Calculated properties

Compound; Symmetry; System; Theory; Remark; Result
intermetallic Pt₃Be₄; I4/mmm; -; r2SCAN+rVV10; -; "mass per unit volume 13.59 g/cm³; signed distance to the hull of all other phases (positive above) 21 meV per atom; cohesive energy 5.53 eV per atom; density of states at the Fermi level 0.36 per eV per atom"
rock-salt MnTe; Fm-3m; (211) surface; r2SCAN+rVV10; perhaps lowered by a distortion; surface energy γ 0.58 J/m2
SbBr3; P212121; -; r2SCAN+D3, averaged at 300 K; -; direction-averaged hole mass 2.477 m₀
intermetallic LiBaSn₃; I-4m2; -; DFT-r2SCAN; -; enthalpy of formation -0.50 eV per atom
RbAsH₂; Pc; -; DFT-r2SCAN; -; calculated Eg 2.19 eV
Sn₂TeI₂; R-3m; -; DD-r2SCANH with spin-orbit coupling; -; minimum direct energy gap less the fundamental gap with the dielectric-dependent hybrid DD-r²SCANH 0.00 eV
CsRb₂H₂(BH₄); P3m1; -; r2SCAN+rVV10; -; enthalpy of formation -0.38 eV per atom
zirconium titanium tin oxide Zr₂TiSnO₈; P2; -; a calculation of effective masses (r2SCAN on HSE06's structure, without spin-orbit coupling); -; "r²SCAN mean hole effective mass mh* 3.24 m₀; electron density-of-states effective mass 5.50 m₀; lightest principal electron mass 1.13 m₀; m*e along the heaviest axis 13.25 m₀; vertical energy gap from the conduction band edge to the next band up 0.61 eV; m*_DOS,h 4.25 m₀"